Computed values

DFT (r2SCAN) run on CaMgGe [P-62m], +1.6% uniaxial strain along [0001] finished: unit cell dimension a = 7.285 Å, unit cell dimension c = 4.548 Å, volumetric mass density = 3.265 g cm⁻³, average distance from each atom to its closest neighbor = 2.892 Å, d_min(Mg–first shell) = 2.771 Å, d_max from Mg to its first coordination shell = 3.520 Å
SCAN+rVV10 run on ZrPtGe2 (zirconium platinum germanide) [#129] finished: R at 589 nm = 64.94 %, refractive index n (λ = 589 nm) = 3.335, imaginary part of the refractive index at 589 nm = 4.388, refractive index n (λ = 193 nm) = 1.597, imaginary part of the refractive index at 193 nm = 2.136